DFT results

crystal & case & functional & remark & result \\
\hline
bare 4H-SiC(11$\bar{2}$0) & surface C atom (bonded to H and 3 Si; 0.1 Å below the adsorbate-free surface's top heavy atom) beside reacted acetic acid (split into C2H3O2 (on C and Si) and H (on C)), surface concentration Γ = 0.93 nm⁻² & r²SCAN on r²SCAN+rVV10 geometries & other products may be lower & atoms-in-molecules (AIM) charge on C in the ground state -2.16 e; C Bader charge (core-hole state, incl. hole charge) -2.07 e \\
In in place of Si near the interface of amorphous SiO$_{2}$ atop amorphous InGaZnO$_{4}$ in model 2 & 0.3 Å deep in the a-SiO$_{2}$ layer measured from interface 1, bonded to 4 O & HSE & one site in one model; this method missed its lab check & isotropic 17O hyperfine splitting constant of the atom bearing the most spin density, in the 0 charge state -48.1 MHz \\